DFT results

the lead zirconium titanium oxide Pb₃Zr₂TiO₉ (space group P3m1) was studied in hybrid DFT (HSE06), where its theoretical lowest direct bandgap equals 4.025 eV.
Sr₂Ca₄TeSe₅ (space group C2) (+2.25% shear strain between [100] and [010]) was studied in GW (G0W0 from r²SCAN), where its theoretical lowest direct bandgap equals 4.184 eV.
CdZnO2 (space group P-4m2) (on the lattice of MgZnO2) was studied in PBEsol0+SOC, where its theoretical lowest direct bandgap equals 2.162 eV.
the lanthanum indium fluoride LaInF₆ (space group Fm3̄m) (+1% biaxial strain in the (001) plane) was studied in DSH+SOC, where its theoretical lowest direct bandgap equals 12.70 eV.
Within DD-r²SCANH, RaMgSbH (space group P3m1) is found to have a theoretical lowest direct bandgap of 3.057 eV.
MgCdO2 (space group R3m) (+3.6% biaxial strain in the (0001) plane) was studied in B1WC, where its theoretical lowest direct bandgap equals 1.995 eV.
Within r²SCAN0, CsSiS3 (space group P-1) (+0.75% uniaxial strain along [100]) is found to have a theoretical lowest direct bandgap of 4.443 eV.
Ag2PbO2 (space group C2/c) (-2.4% biaxial strain in the (010) plane) was studied in DFT (LDA), where its theoretical lowest direct bandgap equals 1.513 eV.